DFT results

WMoS2Se2, Sb-on-Se substitution (next to 2 Mo and 1 W) in a sheet, substituted fraction x = 1/12 / HSE06 / calculated largest energy gap near the Fermi level 1.879 eV / calculated highest occupied to lowest unoccupied eigenvalue gap 0.000 eV
Ti5Te4 (titanium telluride) [I4/m], S-on-Te substitution, substituted fraction x = 1/12 / PET-MAD-S 1.6 (machine-learned potential) / ΔE_sub -1.2 eV
HfNi2Te3 (hafnium nickel telluride) [C2/m], (001) surface, 14.2 Å thick / r2SCAN / calculated band gap Eg 0.0 eV
Co2NiAl3 [P3m1] / HSE06 / DOS near EF (about ±0.2 eV) 0.234 states/eV per atom / spin polarization near the Fermi level 37.58 % / largest atomic spin magnetic moment 1.892 μ_B
HfPd5Al intermetallic [P4/mmm], Cd-on-Pd substitution (12-fold site), substituted fraction x = 1/20 / PBEsol / DOS near EF (about ±0.4 eV) 0.138 states/eV per atom
Ti3Mn8Ga intermetallic [P3m1], Sc-on-Ti substitution (next to 1 Ga, 12 Mn and 3 Ti), substituted fraction x = 1/9 / r2SCAN / lattice parameter a 4.690 Å / c-axis lattice parameter 7.740 Å / average distance from the dopant site to its 16 nearest neighbors 2.815 Å / change in cell volume per atom 0.857 %
RhAl3 [P63/mmc], (0001) surface, 15.5 Å film / PET-MAD-S 1.6 (machine-learned potential) / specific surface energy 1.6 J/m^2
LaSeCl [Pnma] / r²SCAN+SOC (remark: doubtful: it includes the strain energy of another functional's geometry) / heat of formation -2.6 eV atom⁻¹